Simulation summary

## Na4NpO5 (I4/m), neutral O vacancy (6-fold site), 30-atom cell, from the pure elements
PBEsol results
formation energy: 5.04 eV

## orthorhombic Zn3Cd4Te7 (Imm2, orthorhombic), neutral Cu interstitial, 28-atom supercell, referenced to the pure elements
r²SCAN+D4 results
remark: doubtful: it includes the strain energy of another functional's geometry
formation energy: 2.11 eV

## tetragonal Ga3CuIr4La2 (P-4m2, tetragonal), neutral missing Ir atom (site 2 of 3), 30-atom supercell, referenced to the pure elements
vdW-DF results
remark: doubtful: it includes the strain energy of another functional's geometry
formation energy: 0.85 eV

## tetragonal Sn4CdSe5 (I4, tetragonal), neutral Cd-on-Se antisite (next to 2 Cd and 4 Sn), 30-atom supercell, referenced to the pure elements
rev-vdW-DF2 results
remark: doubtful: it includes the strain energy of another functional's geometry
formation energy: 1.91 eV

## tetragonal Al5AgNi4 (P4/mmm, tetragonal), neutral missing Ag atom, 40-atom supercell, referenced to the pure elements
BLYP results
remark: doubtful: it includes the strain energy of another functional's geometry
formation energy: -0.49 eV

## AgCrTiS4 (P2/m), neutral Ti vacancy, 28-atom cell, from the pure elements
PBEsol results
formation energy: 5.34 eV

## monoclinic NbTi3Zr2N6 (Pm, monoclinic), neutral missing Ti atom (site 3 of 3), 24-atom supercell, referenced to the pure elements
r2SCAN results
formation energy: 3.38 eV

## rhombohedral ZnPdMgBa (R3m, rhombohedral), neutral Mg-on-Pd antisite, 32-atom supercell, referenced to the pure elements
PBEsol results
formation energy: 1.64 eV

## trigonal MoTa2Si2C5 (P3m1, trigonal), neutral Ta-on-Mo antisite, 40-atom supercell, referenced to the pure elements
HSE06 results
remark: doubtful: it includes the strain energy of another functional's geometry
formation energy: -1.34 eV

## rhombohedral SnTlCl3 (R-3, rhombohedral), neutral Tl-on-Sn antisite, 30-atom supercell, referenced to the pure elements
LDA results
remark: doubtful: it includes the strain energy of another functional's geometry
formation energy: 0.69 eV

## tetragonal Sn2AlY (P4/mmm, tetragonal), neutral Al interstitial, 32-atom supercell, referenced to the pure elements
LDA results
remark: doubtful
formation energy: 1.47 eV

## trigonal Zn5Hg3S3Se5 (P3m1, trigonal), neutral missing Se atom (site 5 of 5), 48-atom supercell, referenced to the pure elements
PET-OMat-S (machine-learned potential) results
formation energy: 3.37 eV